DFT results

[hybrid DFT (HSE06)] GaRuO4 (P21/c): volume = 10 Å³/atom
[r2SCAN+rVV10] Nb4SiTe4 (Pbam): volume = 26 Å³/atom